According to DD-r2SCAN, an aluminum–nitrogen defect pair (Al(In)–N(O)) in bixbyite indium(III) oxide in Ia-3 (energetically preferred configuration in each charge state) (remark: the supercell may bias an open shell's anisotropy; not checked against measurements) has a P_min (q = 0), lowest principal value of the elastic dipole tensor Pij (P > 0 for expansion) of -12.1 eV, an intermediate eigenvalue of the elastic dipole tensor in charge state 0 (positive for lattice expansion) of -10.3 eV and a largest principal value of the elastic dipole tensor in charge state 0 (positive for lattice expansion) of -8.9 eV.
According to DFT (r2SCAN), N on O's site next to a vacancy of Al in θ-Al2O3 in C2/m (in its lowest form at each charge) (remark: the supercell may bias an open shell's anisotropy; not checked against measurements) has a P_min (q = 0), lowest principal value of the elastic dipole tensor Pij (P > 0 for expansion) of -3.5 eV, an intermediate eigenvalue of the elastic dipole tensor in charge state 0 (positive for lattice expansion) of -3.4 eV and a largest principal value of the elastic dipole tensor in charge state 0 (positive for lattice expansion) of 18.0 eV.
At the hybrid DFT (HSE06) level, tin substituting for indium (Sn(In)) in CuAu-type InGaAs₂ (chemically ordered alloy, most stable configuration at every charge state) (remark: not checked against measurements) shows a lowest principal value of the elastic dipole tensor for q = +1, EF = E_VBM (positive = expansive) of -1.3 eV, an intermediate principal double-force moment of the defect (elastic dipole, positive = expansive), charge +1, Fermi level at the top of the valence band of 2.0 eV and a maximum principal elastic dipole, charge +1, EF − E_VBM = 0 (positive for expansion) of 2.0 eV.
At the hybrid DFT (HSE06) level, a nitrogen–vacancy defect pair (N(C)–Va(Si)) in 4H-silicon carbide (energetically preferred configuration in each charge state) (remark: not checked against measurements) shows a P_min (q = 0), lowest principal value of the elastic dipole tensor Pij (P > 0 for expansion) of -3.3 eV, an intermediate eigenvalue of the elastic dipole tensor in charge state 0 (positive for lattice expansion) of -0.7 eV and a largest principal value of the elastic dipole tensor in charge state 0 (positive for lattice expansion) of 7.0 eV.